First-principles data

Crystal  Space group  System  Theory  Remark  Result
Rb2KNiF6  Fm-3m  neutral K vacancy, 40-atom cell, from the pure elements  r2SCAN  -  defect formation enthalpy ΔH_f 3.8 eV
La4Se3S  Pm-3m  -  r2SCAN  -  formation energy per atom -2.3 eV atom⁻¹
Bi4S2TeSeCl4  Cm  -  HSE06+D3  -  average volume per atom 31 A^3/atom
Sc3Hf4Zr4  P-1  neutral Sc vacancy (next to 5 Hf, 2 Sc and 5 Zr), vs. pure elements, 44 atoms/cell  SG4  doubtful: it includes the strain energy of another functional's geometry  defect formation enthalpy ΔH_f 2.3 eV
RuWO5 (100)  Pmma  film thickness 7.7 Å  HSE06  -  work function 4.5 eV
InGa7AsP7  Pm  two solute atoms far from each other  SCAN0  doubtful: it includes the strain energy of another functional's geometry  energy change ΔE on forming the pair from isolated defects 0.105 eV
BaPt2In  P63/mmc  (11-20) surface, 11.6 Å film  optB88-vdW  -  calculated electronic band gap 0.0 eV
TaSiC2 (010)  Cm  film thickness 4.9 Å  PET-OMat-S (machine-learned potential)  -  specific surface energy 1.8 J/m^2
Sc3GeTe2  C2/c  -  r2SCAN+SOC  -  electronic density of states near the Fermi level (within about 0.4 eV) 0.404 states/eV per atom
Zr3AlC2 MAX phase  -  Y-on-Zr substitution (6-fold site), 1 out of 18  HSE06  -  electronic density of states near the Fermi level (within about 0.4 eV) 0.231 states/eV per atom
SrNi4O8  R-3m  -  PBEsol  -  formation energy per atom -1.2 eV atom⁻¹
Ti2IrO5  C2/m  -  PBEsol  doubtful  average volume per atom 11 A^3/atom